Compound & Case & Functional & Remark & Shortest Ta_ads–Ta_surf distance [angstrom] & Shortest Ta-Al distance (adsorbate Ta, surface Al) [angstrom] \\
\hline
atomic Ta adsorbed on Al-terminated Al3Ta(110) precovered with 2.9 I per nm² & 1.4 nm² cell & rev-vdW-DF2 & an adsorbed state may be short-lived & 2.65 & 2.83 \\